DFT results

FeCo2Ni2 [Cmmm]
functional: r2SCAN
crystallographic density Dx: 8.89 g/cm^3
formation energy with respect to competing phases: 33 meV atom⁻¹
atomisation energy per atom: 4.76 eV per atom
total DOS at the Fermi energy: 0.51 per eV per atom

SrAl2ThO6 [P4/mmm]
functional: r2SCAN
crystallographic density Dx: 7.29 g/cm^3
formation energy with respect to competing phases: 41 meV atom⁻¹
atomisation energy per atom: 6.74 eV per atom

Fe7AuB7 [Cmcm]
functional: r2SCAN
crystallographic density Dx: 8.43 g/cm^3
formation energy with respect to competing phases: 31 meV atom⁻¹
atomisation energy per atom: 5.51 eV per atom
total DOS at the Fermi energy: 0.45 per eV per atom

Li2WO4·H2O [Pna21]
functional: r2SCAN
crystallographic density Dx: 3.66 g/cm^3
formation energy with respect to competing phases: 26 meV atom⁻¹
atomisation energy per atom: 4.98 eV per atom